With r2SCAN+rVV10, we obtain for MnAg<sub>5</sub>Br<sub>12</sub> in C2/m an average QTAIM atomic volume of Ag of 18.0 Å^3, an average QTAIM atomic volume of Mn of 10.7 Å^3 and an average QTAIM atomic volume of Br of 31.5 Å^3.
With r2SCAN+rVV10, we obtain for ordered RaTe<sub>0.2</sub>S<sub>0.8</sub> in C2/m an average QTAIM atomic volume of Ra of 33.0 Å^3, an average QTAIM atomic volume of Te of 53.1 Å^3 and an average QTAIM atomic volume of S of 39.9 Å^3.
With DFT (r2SCAN), we obtain for V<sub>3</sub>S<sub>4</sub> (trivanadium tetrasulfide) in C2/m an average QTAIM atomic volume of V of 9.7 Å^3 and an average QTAIM atomic volume of S of 21.8 Å^3.
Calculations on FeLi<sub>8</sub>O<sub>6</sub> in P-1 with r2SCAN+U yield an average QTAIM atomic volume of Li of 2.8 Å^3, an average QTAIM atomic volume of Fe of 7.3 Å^3 and an average QTAIM atomic volume of O of 15.4 Å^3.